Computed values

compound  symmetry  system  method  remark  result
isolated Au(ads) on biaxially strained Al(111) (ε = −3%, compressive)  -  -  transition-state theory on r2SCAN+rVV10  not checked against measurements  adatom hop rate per path along the easy diffusion direction at 25 °C 1e+10 s⁻¹; adatom hop rate per path along the easy diffusion direction at 100 °C 2.7e+10 s⁻¹
Si2N2O  Cmc21  C on N's site next to N on O's site, charge -1, spin 1/2, about C1 symmetry, nucleus: Si with 4 N at 1.62 to 1.77 Å, 4.38 Å from the atom with the most spin  HSE  the isotropic part lacks core polarization  smallest-magnitude principal value of the ²⁹Si hyperfine tensor -22.7 MHz; ²⁹Si A-tensor principal component of second-largest magnitude -22.8 MHz; silicon-29 hyperfine interaction along the principal axis of strongest coupling -30.2 MHz
monoclinic O₂Zr  P2₁/c  V_{O}-Si_{Zr} pair, charge -1, spin 1/2, on the O site with 3 Zr at a mean 2.09 Å, about C1 symmetry, nucleus: Zr with 6 O at 2.03 to 2.20 Å, 3.45 Å from the atom with the most spin  PBEsol on HSE06 geometries  the isotropic part is numerically unsure by about 3 MHz; the isotropic part lacks core polarization  a_iso(⁹¹Zr) -12.5 MHz
initially unpassivated tantalum (110) surface with oxygen adsorbed to an areal density of 13.0 atoms/nm²  -  removal of one surface atom as TaO2(g), simulation cell with a 0.92 nm² cross-section parallel to the surface  RPBE//r2SCAN+rVV10  not checked against measurements; an upper bound  energy required for removal at the least strongly held site found, any ligands being taken from the surface 5.79 eV
bare Ge(100), with buckled dimers (p(2×2))  -  surface Ge atom (bonded to 3 Ge, and to N of the adsorbate; 0.6 Å below the adsorbate-free surface's top heavy atom) beside the adsorbed product of the step SiH(NMe2)3 → SiH(NMe2)2* + NMe2*, coverage 0.78 per nm²  r2SCAN ΔSCF on r2SCAN+rVV10 geometries  its lab check passed, but had no case like this; a 3p hole stands in for the 3d one; the product may have lower forms  Ge 3d5/2 BE (vs. E_vac of the adsorbate-free surface, one-point calibration to experiment) 34.25 eV; ΔEB(Ge 3d5/2) relative to the substrate line 0.45 eV; ΔBE_initial(Ge 3d5/2) vs. substrate peak 0.33 eV; Ge 3d5/2 XPS shift due to final-state effects, measured from the substrate's own peak 0.12 eV
amorphous SrTiO3  -  reaction Ti-O + NH3 → Ti-NH2 + H-O of one molecule with one Ti-O bond, at one 1.92 Å bond picked as typical, with the attacked Ti bonded to 5 O, and the leaving O to 3 Ti and 2 Sr at angles of 84°, 92°, 102° and 114° to the bond  transition-state theory on r2SCAN+rVV10  not checked against measurements; a learned potential made the glass; other bonds change too; may be several orders of magnitude too high; the search is unsure in glasses with a metal; the attacked bond doesn't fully break; no tunnelling or back reaction  log10 per-bond rate (s⁻¹, equilibrated with 1 bar of gas, 25 °C) -29.3
non-crystalline Ga-Zn oxide of metal composition Ga:Zn = 1:5  -  Ga atom (bonded to 4 O; 3.62 Å from the defect) at an O vacancy (charge +2; the missing O was bonded to 2 Ga and 1 Zn; nearest metals Ga at 1.9 Å, Zn at 2.2 Å, Zn at 3.3 Å, Zn at 3.5 Å and Zn at 3.5 Å)  LAK on r2SCAN geometries  such values missed their lab check; a learned potential made the glass; includes a lasting rearrangement of the glass  ⁷¹Ga quadrupolar coupling constant C_Q 18.4 MHz
monoclinic HfO2  P21/c  W on Hf's site next to a vacancy of O, on the O site with 3 Hf neighbours at a mean 2.08 Å, net spin 2 μB at charge +2 and 1 μB at charge +1, in a metastable form at charge +2 and +1  r²SCAN  such values missed their lab check  ΔE_rel at q = +2, initial geometry q = +1 0.93 eV; Huang–Rhys factor on the q = +2 potential energy surface, starting from the q = +1 structure 34; ħΩ (charge +2, +2/+1 configuration coordinate) 21 meV; ΔE_rel at q = +1, initial geometry q = +2 0.88 eV; Huang–Rhys factor on the q = +1 potential energy surface, starting from the q = +2 structure 32; ħΩ (charge +1, +2/+1 configuration coordinate) 21 meV
HfO₂ in the monoclinic P21/c phase with cation-site fractions of 6.25% Y and 3.12% Ce and a compensating O-site vacancy fraction of 1.56%  -  σ = 0, single SQS configuration, Hf₂₉Y₂CeO₆₃  HSE  not checked against measurements  mean electronic dielectric constant 4.25
AlN (P63mc) at a doping level of 3.0×10²¹ cm⁻³ (6.25% substitution of N by Se)  -  periodic dopants in the neutral charge state, lattice vectors of the r2SCAN-relaxed undoped host, spin-orbit effects omitted  HSE06 on r2SCAN geometries  not checked against measurements; the structure may be peculiar to so small a cell; one dopant per cell can't show mixed charge states  ratio of free-carrier concentration in the host bands to dopant concentration 0.00
MoO₂(NH₂)Cl + NH₃ → MoO₂(NH₂)₂ + HCl (gas-phase protonolysis)  -  -  r2SCAN-D4//ωB97X-D3(BJ)  the same calculation in ωB97M-V missed its lab check on transition metals' reaction enthalpies  enthalpy of reaction at 298 K 64.4 kJ mol⁻¹
GaN  -  V_{N}-Fe_{Ga} pair, total spin moment of 5 μB in the +3 charge state and 4 μB in the +2 charge state, with a metastable structure in the +3 charge state  DD-r2SCAN  -  ε(3+/2+) − Ev 0.13 eV; Ec − ε(3+/2+) 3.56 eV
zirconium interstitial in amorphous MoN  -  inserted into the largest voids, then relaxed, average over sites  PBEsol on r2SCAN geometries  not checked against measurements; a learned potential made the glass; the glass settled further at some sites  solution energy relative to bulk Zr -2.73 eV
Si in place of one Ni atom 1.4 Å below the Al-terminated NiAl(100) surface  -  -  rev-vdW-DF2  metastable, as the impurity lies over 1 eV lower away from the site  height of Si relative to the top atomic plane of the clean surface -1.52 angstrom; off-center displacement of Si 0.26 angstrom; shortest Si–Al distance 2.49 angstrom; shortest Si–Ni distance 2.56 angstrom; Si Bader charge -1.51 e; max. host atom displacement 0.30 angstrom
iPrOH adsorbed on bare Cu(100)  -  coverage 0.99 per nm², intact  vdW-DF2  -  shortest bond length between an O atom of the adsorbate and an Cu atom of the surface 2.26 angstrom
NTi₂  P4₂/mnm  migration of the B interstitial, B at the maximum of the energy profile for [001] diffusion, with 4 Ti and 4 N as neighbors  r²SCAN  rough, from a coarse k-mesh  defect relaxation volume 5.3 Å3
Si(100)-(2×1), with one F on each dimer atom  -  surface Si atom (bonded to F and 2 Si, and to C of the adsorbate; 1.4 Å below the adsorbate-free surface's top heavy atom; one of 2 alike) beside reacted C2H4 (inserted into a surface Si-Si bond), coverage 0.85 per nm²  r2SCAN+rVV10  other products may be lower  Si–F bond length 1.62 angstrom; minimum bond distance r_min(Si–Si) 2.35 angstrom; longest Si-Si bond distance 2.36 angstrom; Si–C(ads) bond length 1.88 angstrom
the reaction CH3CH(CH3)NCCH2* → CH3C(CH3)NCCH2* + H* on Ni/Si-terminated NiSi(010) (axes b < a < c)  -  -  optB88-vdW//rev-vdW-DF2  not checked against measurements  energy change of the surface reaction, each species adsorbed on its own 0.15 eV
β-N₄Si₃  -  Hᵢ-C_{N} pair, 3-fold Si-coordinated N site, mean distance 1.74 Å, total magnetic moment 1 μB for q = -1 and 0 μB for q = -2, metastable configuration for q = -1  r²SCAN  one charge is never the lowest (negative U); the pair isn't bound at some charges; one vibration describes it poorly; such values missed their lab check  Huang–Rhys factor on the q = -1 potential energy surface, starting from the q = -2 structure 8.1; ħΩ (charge -1, -1/-2 configuration coordinate) 191 meV; Huang–Rhys factor on the q = -2 potential energy surface, starting from the q = -1 structure 20; ħΩ (charge -2, -1/-2 configuration coordinate) 153 meV; full width at half maximum of the emission band at 0 K for hole capture at charge -2 0.54 eV
amorphous phase of InGaZnO₄  -  reaction In-O + HF → In-F + H-O of one molecule with one In-O bond, search over bonds of this kind, lowest result  PBE0-D3(BJ) on r2SCAN+rVV10 geometries  the same calculation in r2SCAN+rVV10 missed its lab check on reaction energies; a learned potential made the glass; the search is unsure in glasses with a metal; the attacked bond doesn't fully break  energy change on reaction, starting from the free gas and the gas-free glass (negative when favoured) -1.07 eV
180° domain wall of (010) orientation in Hf₀.₅Zr₀.₅O₂ in its polar orthorhombic Pca2_1 structure  -  with the tetragonal pattern kept and the polar layers shifted by half a cell, cations ordered in planes that alternate along c, at +1% biaxial strain across the polar axis  HSE06 on r2SCAN+rVV10 geometries  not checked against measurements  rigid-wall hopping barrier for one step, O staying in its cation tetrahedron 11.6 mJ/m²
ordered Ga₀.₂₅Al₀.₇₅P  P-43m  Asᵢ center, alloy with ordered site occupancies  DD-RSH-CAM  a charge may not be stable; a lower state may be missing; the guest may have taken a host atom's site; a further charge may be stable; this method missed its lab check  most positive stable charge state 4 e
bixbyite In₂O₃  Ia-3  Ru_{In} center, In site in a shell of 6 O, mean radius 2.18 Å, charge states +2 and +1 with net moments of 3 μB and 2 μB respectively  HISS  such barriers missed their lab check, and real ones can be far lower  Marcus barrier for electron capture in charge state +2 0.43 eV
OH-terminated amorphous SiO₂ (4.1 OH nm⁻²)  -  C atom (in C2H8NSi; bonded to 3 H and C) of the adsorbed product of the step O-SiH2(NEt2)* → O-SiH2(NHEt)* + CH2=CH2 (earlier: SiH2(NEt2)2 binds at O-H and loses NEt2 as HNEt2), coverage = 0.69/nm2  PBEsol ΔSCF on r2SCAN+rVV10 geometries  its lab check passed, but had no case like this; one small patch, and a learned potential made the glass; the surface is metastable, as it has a lower form; the product may have lower forms  C 1s BE (vs. E_vac of the adsorbate-free surface, one-point calibration to experiment) 290.11 eV